Computed values

Task: estimate the r2SCAN result for K6CTe (P-6m2) (remark: doubtful).
Answer: D(E) averaged from about 0.2 eV below to about 0.2 eV above EF 0.363 states/eV per atom